Computed values

Q: What does PET-OMAD-S (machine-learned potential) give for neutral carbon at an interstitial site in Mg6Ir (Cmcm, no. 63) (42-atom cell, Ir-rich)?
A: The E_f is 1.4 eV.

Q: What does r2SCAN give for a neutral indium interstitial in Rb2ScInBr6 (R-3, no. 148) (30-atom cell, from the pure elements)?
A: The E_f is 1.8 eV.

Q: What does PBEsol give for a neutral S-on-Se antisite in ReSSe (I-4m2) (24-atom cell, from the pure elements)?
A: The E_f is -0.1 eV.

Task: estimate the PET-MAD-S 1.6 (machine-learned potential) result for the neutral molybdenum vacancy in TiMoS2Se2 (P3m1, no. 156) (24-atom cell, from the pure elements) (remark: doubtful: it includes the strain energy of another functional's geometry).
Answer: E_f 5.2 eV

Q: What does PBEsol give for a neutral P vacancy in BaCo2P2O8 (P-3) (39-atom cell, from the pure elements)?
A: The E_f is 8.7 eV.

Q: What does LDA give for a neutral chlorine-on-bromine antisite defect (site 2 of 2) in Cs2IrClBr5 (I4mm, no. 107) (36-atom cell, from the pure elements) (remark: doubtful: it includes the strain energy of another functional's geometry)?
A: The E_f is -0.1 eV.

Task: estimate the PET-OMat-S (machine-learned potential) result for a neutral iodine-on-bromine antisite defect in a sheet of AcFBrI (36-atom cell, from the pure elements).
Answer: E_f 0.6 eV

Q: What does PBEsol give for the neutral rhodium vacancy (site 2 of 2) in ScZrRh6 (P4/mmm, no. 123) (32-atom cell, from the pure elements)?
A: The E_f is 2.2 eV.

Task: estimate the r2SCAN+SOC result for the neutral carbon vacancy (next to 3 Ti and 3 V) in Ti4TaV3C4 (R3m, no. 160) (24-atom cell, from the pure elements) (remark: doubtful: it includes the strain energy of another functional's geometry).
Answer: E_f 2.7 eV

Q: What does PET-MAD-S 1.6 (machine-learned potential) give for the neutral arsenic vacancy in SrRh6GeAs3 (P-6m2, no. 187) (33-atom cell, from the pure elements)?
A: The E_f is 3.0 eV.

Task: estimate the PBEsol result for a neutral tin-on-sulfur antisite defect in Pb3SnSSe3 (Amm2, no. 38) (32-atom cell, from the pure elements).
Answer: E_f 2.3 eV

Q: What does LDA give for a neutral silicon-on-carbon antisite defect (next to 1 Si and 3 Ti) in TiSi2C3 (P3m1, no. 156) (54-atom cell, from the pure elements) (remark: doubtful: it includes the strain energy of another functional's geometry)?
A: The E_f is 3.2 eV.

Q: What does PBEsol give for the neutral yttrium vacancy in YCuSi (P6_3/mmc, no. 194) (24-atom cell, from the pure elements)?
A: The E_f is 4.6 eV.

Q: What does PBEsol give for the neutral phosphorus vacancy (site 5 of 5) in In2Ga6P7As (Cm, no. 8) (32-atom cell, from the pure elements)?
A: The E_f is 2.7 eV.

Task: estimate the LDA result for the neutral aluminum vacancy (site 2 of 2) in InGaAl2P4 (R3m, no. 160) (32-atom cell, from the pure elements) (remark: doubtful: it includes the strain energy of another functional's geometry).
Answer: E_f 4.9 eV

Task: estimate the PET-OMat-S (machine-learned potential) result for a neutral S-on-Se antisite (site 1 of 4) in CdHg7S4Se4 (Pm) (32-atom cell, from the pure elements).
Answer: E_f 0.1 eV